First-principles data

AgK2Sb [Cmcm] | DFT-r2SCAN | energy of formation: -0.51 eV per atom